Simulation summary

[HSE06+D3] tetragonal Cu2ZnSiTe4 (I-42m): calculated smallest valence-to-conduction band separation at the same k-point = 1.30 eV, calculated E_gap with SO coupling = 0.95 eV, mass density = 5.95 g/cc, energy relative to the most stable decomposition products = -7 meV atom⁻¹; vs experiment: band gap = 1.47 eV (tetragonal), band gap = 1.47 eV (stannite, 300 K, direct), density = 5.77 g/cm³ (stannite, 300 K, X-ray)